DFT results

With HSE06 hybrid DFT, we obtain for hexagonal Ca3Si5 in P-62m an elastic constant C33 of 99.11 GPa, an elastic constant C44 of 38.01 GPa, a Poisson's ratio (Hill average) of 0.189, a longitudinal speed of sound in a polycrystal of 6.655 km/s, a transverse speed of sound in a polycrystal of 4.120 km/s and an elastic Debye temperature of 480.6 K.
With DFT (PBEsol), we obtain for WZrC2 in P-6 an elastic constant C33 of 574.1 GPa, an elastic constant C44 of 116.2 GPa, a Poisson's ratio (Hill average) of 0.343, a longitudinal speed of sound in a polycrystal of 6.125 km/s, a transverse speed of sound in a polycrystal of 2.998 km/s and an elastic Debye temperature of 438.5 K.